{"formula": "antimony selenide", "sg": "C2/m, No. 12", "xc": "r2SCAN+rVV10", "electron mass (at 8° from the normal to the bc plane) [m_e]": 0.42, "electron mass (across that direction) [m_e]": 0.16}
{"formula": "Rb2CuAsO4", "sg": "P21/m", "xc": "r2SCAN shifted to the HSE06 gap", "onset of direct absorption at 1 per μm [eV]": 4.61, "calculated onset above band gap [eV]": 1.10, "onset of direct absorption at 10 per μm [eV]": 4.80, "direct absorption at 589 nm [per μm]": 0.00, "efficiency of an ideal solar cell 0.5 μm thick by direct absorption [%]": 0.0}
{"formula": "La2Au4ZnBi", "sg": "P-3m1, No. 164", "xc": "r²SCAN", "states at the Fermi level [per eV per atom]": 0.37}
{"formula": "Y2Bi2O", "sg": "C2/m, No. 12", "xc": "r2SCAN+rVV10", "interband ε2 (0.5 eV)": 16, "interband ε2 (0.75 eV)": 9.3, "interband ε2 (1 eV)": 7.6, "interband ε2 (1.25 eV)": 8.6, "interband ε2 (1.5 eV)": 15, "interband ε2 (2 eV)": 13}
{"formula": "inverse spinel magnesium orthostannate", "sg": "Imma, No. 74", "xc": "r2SCAN shifted to the HSE06 gap", "refractive index at long wavelengths": 1.77, "electronic permittivity": 3.12, "refractive index at 589 nm": 1.79, "birefringence at long wavelengths": 0.039, "birefringence at 589 nm": 0.041, "Abbe number": 44}
{"formula": "RaPb2Br6", "sg": "P-31m, No. 162", "xc": "r2SCAN+rVV10 shifted to the HSE06 gap", "refractive index at long wavelengths": 1.97, "electronic permittivity": 3.90, "refractive index at 589 nm": 2.05, "birefringence at long wavelengths": 0.015, "birefringence at 589 nm": 0.018, "Abbe number": 18}
{"formula": "GeS", "sg": "P3m1", "xc": "r2SCAN+rVV10", "energy above hull [meV/atom]": 86, "cohesive energy [eV/atom]": 3.78, "density [g/cm³]": 3.66, "lab value": "GeS (Pnma): cohesive energy 715 kJ/mol (heats of formation); GeS (amorphous): density 3.31 g/cm³ (red-brown form, specific gravity)"}
{"formula": "NaTa2Te4", "sg": "C2/m, No. 12", "xc": "r2SCAN+rVV10", "resistivity times mean free path along worst axis [×10⁻¹⁶ Ω m²]": 65.0}
{"formula": "BaGdCuTeSe2", "sg": "Cmcm", "xc": "r2SCAN+rVV10", "nearest neighbours (Cu–Se) [Å]": 2.47, "nearest neighbours (Cu–Te) [Å]": 2.64, "nearest neighbours (Gd–Se) [Å]": 2.91, "nearest neighbours (Ba–Se) [Å]": 3.29}
{"formula": "thorium hexaboride", "sg": "Pm-3m, No. 221", "xc": "r²SCAN", "remark": "metallic, and in good metals electrons carry most of the heat", "electronic thermal conductivity by Wiedemann Franz at 300 K [W/(m K)]": 110, "bulk over shear modulus": 1.61, "longitudinal sound speed [km/s]": 7.24, "transverse sound speed [km/s]": 4.22, "mean sound speed [km/s]": 4.69, "Debye temperature [K]": 650, "minimum lattice thermal conductivity [W/(m K)]": 1.9, "lab value": "Debye temperature 398 K (CaB6 type, diffraction, average mass model, room temperature to 1000 C)"}
{"formula": "HfNi4B4", "sg": "P42/nmc, No. 137", "xc": "r²SCAN", "wavelength (dip in reflectance) [nm]": 720, "reflectance (dip in reflectance) [%]": 50}
{"formula": "copper nickel tin sulfide", "sg": "C2, No. 5", "xc": "r²SCAN", "shear modulus [GPa]": 28.8, "Young's modulus [GPa]": 76.7, "Poisson ratio": 0.33, "density [g/cm³]": 4.71, "hydrostatic bulk modulus [GPa]": 75.6, "universal anisotropy index": 1.1}
{"formula": "Eu2YbWO6", "sg": "C2/m", "xc": "HSE", "calculated least direct gap [eV]": 0.88}
{"formula": "Ir4InSb12", "sg": "Im-3", "xc": "r²SCAN", "reflectance (450 nm) [%]": 53, "reflectance (550 nm) [%]": 55, "reflectance (633 nm) [%]": 50, "reflectance (650 nm) [%]": 50}
{"formula": "AgCuF5", "sg": "Cmcm, No. 63", "xc": "HSE", "calculated band gap [eV]": 1.35}
{"formula": "La2Rh3IrGe4", "sg": "P-4m2, No. 115", "xc": "r²SCAN", "absorption of a small sphere in water (400 to 700 nm) [μm²/μm³]": 16, "absorption of a small sphere in water (700 to 1350 nm) [μm²/μm³]": 6.8}
{"formula": "bcc platinum", "xc": "r²SCAN", "remark": "elastically unstable", "elastic constant (C11) [GPa]": 200, "elastic constant (C12) [GPa]": 292, "elastic constant (C44) [GPa]": 162}
{"formula": "LiAg2PSe4", "sg": "I-4, No. 82", "xc": "r2SCAN shifted to the HSE06 gap", "calculated onset above band gap [eV]": 0.30, "onset of direct absorption at 10 per μm [eV]": 2.58, "direct absorption at 589 nm [per μm]": 0.00, "efficiency of an ideal solar cell 0.5 μm thick by direct absorption [%]": 15.8}
{"formula": "Ca2CrTiO6", "sg": "P21/c, No. 14", "xc": "r2SCAN+U shifted to the HSE06 gap", "refractive index at 589 nm (along b)": 2.54, "refractive index at 589 nm (at 8° from a)": 2.65, "refractive index at 589 nm (nearly perpendicular to the ab plane)": 2.86}
{"formula": "LaY2Pd", "sg": "P4/mmm, No. 123", "xc": "r²SCAN", "permittivity at 633 nm (ε1)": -6.2, "permittivity at 633 nm (ε2)": 18}
{"formula": "Na2Mg2F7", "sg": "Fd-3m, No. 227", "xc": "r²SCAN", "absorption of a small sphere in water (400 to 700 nm) [μm²/μm³]": 0.66, "absorption of a small sphere in water (700 to 1350 nm) [μm²/μm³]": 5.5}
{"formula": "BaF3", "sg": "R-3m", "xc": "r²SCAN", "net moment [μB per atom]": 0.00}
{"formula": "Ba3NpZr2O9", "sg": "P-3m1, No. 164", "xc": "r2SCAN+U", "nearest neighbours (Zr–O) [Å]": 2.09, "nearest neighbours (Np–O) [Å]": 2.22, "nearest neighbours (Ba–O) [Å]": 2.99}
{"formula": "WIrP", "sg": "Pnma, No. 62", "xc": "r²SCAN", "mean Bader basin volume (W) [Å³]": 13.8, "mean Bader basin volume (Ir) [Å³]": 16.1, "mean Bader basin volume (P) [Å³]": 11.8}
{"formula": "RuOI2", "sg": "Immm, No. 71", "xc": "r2SCAN+rVV10", "electrons per atom (filled shells, Ru 4d)": 6.5, "band centre from the Fermi level (filled shells, Ru 4d) [eV]": -3.65, "electrons per atom (filled shells, O 2p)": 4.7, "band centre from the Fermi level (filled shells, O 2p) [eV]": -5.11, "electrons per atom (filled shells, I 5p)": 5.0, "band centre from the Fermi level (filled shells, I 5p) [eV]": -3.19}
{"formula": "V3NiIr2Ga2Al", "sg": "Amm2, No. 38", "xc": "r²SCAN", "field gradient Vzz (Ni) [×10²¹ V/m²]": -3.94, "field gradient's asymmetry (Ni)": 0.05, "quadrupole coupling size (Ni) [MHz]": 15.4, "highest NQR line (Ni) [MHz]": 7.71, "field gradient Vzz (Ga) [×10²¹ V/m²]": 6.02, "field gradient's asymmetry (Ga)": 0.36}
{"formula": "V3Mo2Cr2", "sg": "C2/m, No. 12", "xc": "r²SCAN", "energy of formation [eV per atom]": 0.00}
{"formula": "CrRh3S4", "sg": "P-43m, No. 215", "xc": "r²SCAN", "electrons per atom (filled shells, Cr 3d)": 5.4, "band centre from the Fermi level (filled shells, Cr 3d) [eV]": -3.02, "electrons per atom (filled shells, Rh 4d)": 8.1, "band centre from the Fermi level (filled shells, Rh 4d) [eV]": -3.11, "electrons per atom (filled shells, S 3p)": 4.2, "band centre from the Fermi level (filled shells, S 3p) [eV]": -5.48}
{"formula": "BaInBi2", "sg": "P4/mmm, No. 123", "xc": "r2SCAN+rVV10", "mean Bader charge (Ba) [e]": 1.15, "mean Bader charge (In) [e]": -0.01, "mean Bader charge (Bi) [e]": -0.57}
{"formula": "Y3MgN", "sg": "Cmmm, No. 65", "xc": "r²SCAN", "remark": "metallic, and in good metals electrons carry most of the heat", "bulk over shear modulus": 1.49, "longitudinal sound speed [km/s]": 5.49, "transverse sound speed [km/s]": 3.27, "mean sound speed [km/s]": 3.62, "Debye temperature [K]": 376, "minimum lattice thermal conductivity [W/(m K)]": 0.82}
{"formula": "La2Co", "sg": "P-1", "xc": "r²SCAN", "mean Bader charge (La) [e]": 0.65, "mean Bader charge (Co) [e]": -1.30}
{"formula": "Ba4Mn2PtO10", "sg": "Cmce, No. 64", "xc": "r2SCAN+U", "calculated least direct gap slope with log volume [eV]": -1.65, "log moment slope with log volume": 0.37, "hydrostatic bulk modulus [GPa]": 105}